ZnTi3N2 (space group P63/mmc) by DFT (r2SCAN) → formation energy -1.41 eV/atom
Ti<sub>4</sub>ON<sub>3</sub> (space group Pm-3m) by DFT (r2SCAN) → formation energy -2.10 eV/atom
SrCa<sub>2</sub>Ru<sub>2</sub>O<sub>7</sub> (space group Cmc2<sub>1</sub>) by r²SCAN+rVV10 → formation energy -2.30 eV/atom
Ba<sub>2</sub>ZnHfGeO<sub>3</sub> (space group P4/nmm) by DFT (r2SCAN) → formation energy -2.39 eV/atom
Cs<sub>2</sub>BaMgH<sub>6</sub> (space group Fm-3m) by DFT (r2SCAN) → formation energy -0.37 eV/atom
CsCl-type LaCd (space group Pm-3m) by DFT (r2SCAN) → formation energy -0.37 eV/atom
Lu<sub>4</sub>SbAs<sub>3</sub> (space group R-3m) by r²SCAN+rVV10 → formation energy -1.57 eV/atom
ZrTiSe<sub>4</sub> (space group P2/m) by vdW-DF3-opt2 → formation energy -1.24 eV/atom
PbY8Ta3O21 (space group P1) by r²SCANh → formation energy -3.51 eV/atom
Ta<sub>6</sub>W<sub>7</sub>InSb<sub>2</sub> (space group P4/mmm) by DFT (r2SCAN) → formation energy -0.06 eV/atom
Cs<sub>2</sub>NaGdHF<sub>5</sub> (space group I4mm) by DFT (r2SCAN) → formation energy -3.02 eV/atom
Mn<sub>3</sub>Co<sub>2</sub>As<sub>5</sub> (space group P6<sub>3</sub>/mmc) by DFT (r2SCAN) → formation energy -0.34 eV/atom
ScGaTeO<sub>6</sub> (space group P321) by r²SCAN+rVV10 → formation energy -2.25 eV/atom
sulvanite Cu<sub>3</sub>TaTe<sub>4</sub> by hybrid DFT (HSE06) → formation energy -0.40 eV/atom
NaSbN2 (space group I-42d) by r²SCAN+rVV10 → formation energy 0.02 eV/atom
TaNbIr (space group Cmm2) by DFT (r2SCAN) → formation energy -0.57 eV/atom
In3AlP4 (space group P-43m) by DFT (r2SCAN) → formation energy -0.46 eV/atom
Zn<sub>2</sub>NCl (space group Pna2<sub>1</sub>) by DFT (r2SCAN) → formation energy -0.65 eV/atom
Ca<sub>3</sub>Zn<sub>2</sub>Ta<sub>2</sub>SiO<sub>12</sub> (space group I4<sub>1</sub>/acd) by DFT (r2SCAN) → formation energy -2.98 eV/atom
Na<sub>2</sub>CdSiSe<sub>4</sub> (space group I-42m) by HSE06+D3 → formation energy -0.84 eV/atom
MgPtTe (space group F-43m) by r²SCAN+rVV10 → formation energy -0.70 eV/atom
scheelite-type ScVO4 (space group I41/a) by r²SCAN+U → formation energy -3.04 eV/atom
Ni<sub>5</sub>RuAl<sub>3</sub>Te (space group P4/nmm) by DFT (r2SCAN) → formation energy -0.46 eV/atom
ZrTi3N4 (space group Pm-3m) by r²SCAN+rVV10 → formation energy -1.95 eV/atom